HSE06 on r²SCAN geometries gives an O atom (bonded to 1 In and 2 Ga; 3.84 Å from the defect) at an O vacancy holding two H (charge +2; as one H on metal and a hydroxyl; the missing O was bonded to 1 In, 1 Ga and 1 Zn; nearest metals In at 2.0 Å, Ga at 2.0 Å, Zn at 2.5 Å, Zn at 2.9 Å and Ga at 2.9 Å) in amorphous InGaZnO$_4$ generated with a cooling rate of 3 K/ps (remark: such values missed their lab check; a learned potential made the glass) a ¹⁷O quadrupole coupling C_Q (eQV_zz/h) of 3.63 MHz.

DFT-r2SCAN predicts that an O atom (bonded to 3 Ga at 1.88 to 1.96 Å) in non-crystalline In–Ga–Zn oxide with [In]:[Ga]:[Zn] = 1:4:1 (quenched sample no. 2, free of defects) (remark: such values missed their lab check; a learned potential made the glass) has a ¹⁷O quadrupole coupling C_Q (eQV_zz/h) of 6.09 MHz and an electric-field-gradient (EFG) asymmetry η of 0.10.

HSE06 on r²SCAN geometries predicts that an O atom (of a hydroxyl; neighbours Zn at 1.92 Å (which has 4 O), Zn at 2.05 Å (3 O); H at 0.982 Å; 0.98 Å from the defect) at interstitial H (charge -1; as a hydroxyl; nearest metals Zn at 2.5 Å, Zn at 2.5 Å, Zn at 2.6 Å, Zn at 2.8 Å and Zn at 3.0 Å) in amorphous In-Ga-Zn oxide (In:Ga:Zn = 1:3:6) (remark: such values missed their lab check; a learned potential made the glass; it may ionize in a larger cell; metals trap two of the electrons, and in HSE06 such forms are almost never as stable as charge +1) has a ¹⁷O quadrupole coupling C_Q (eQV_zz/h) of -5.35 MHz and an electric-field-gradient (EFG) asymmetry η of 0.74.

HSE06 on r²SCAN geometries gives an O atom (bonded to 3 Ga; 2.72 Å from the defect) at interstitial H (charge +1; as a hydroxyl; nearest metals Ga at 2.3 Å, Zn at 2.4 Å, Ga at 3.3 Å, Zn at 3.3 Å and Zn at 3.4 Å) in non-crystalline In–Ga–Zn oxide with [In]:[Ga]:[Zn] = 1:3:2 (remark: such values missed their lab check; a learned potential made the glass) a ¹⁷O quadrupole coupling C_Q (eQV_zz/h) of 5.93 MHz.

r²SCAN with semicore states gives an O atom (bonded to 3 In at 2.03 to 2.13 Å) in amorphous ternary oxide containing indium and gallium in a mole ratio of 3 to 1 (quenched sample no. 3, free of defects) (remark: such values missed their lab check; a learned potential made the glass) a ¹⁷O quadrupole coupling C_Q (eQV_zz/h) of 4.56 MHz.

DFT-r2SCAN predicts that an O atom (bonded to 3 In and 1 Ga; 2.45 Å from the defect) at an O vacancy holding one H (charge +1; as H on metal; the missing O was bonded to 2 In and 2 Ga; nearest metals Ga at 1.8 Å, Ga at 2.0 Å, In at 2.3 Å, In at 2.4 Å and Ga at 3.4 Å) in non-crystalline In–Ga–Zn oxide with [In]:[Ga]:[Zn] = 4:1:1 (remark: such values missed their lab check; a learned potential made the glass) has a ¹⁷O quadrupole coupling C_Q (eQV_zz/h) of 3.21 MHz and an electric-field-gradient (EFG) asymmetry η of 0.14.

LAK on r²SCAN geometries predicts that an O atom (bonded to 4 In; 2.91 Å from the defect) at an O vacancy holding two H (charge +2; as one H on metal and a hydroxyl; the missing O was bonded to 2 In and 1 Zn; nearest metals In at 2.0 Å, In at 2.1 Å, Zn at 2.3 Å, In at 3.2 Å and Zn at 3.3 Å) in non-crystalline In–Ga–Zn oxide with [In]:[Ga]:[Zn] = 5:1:3 (remark: such values missed their lab check; a learned potential made the glass) has a ¹⁷O quadrupole coupling C_Q (eQV_zz/h) of -2.53 MHz.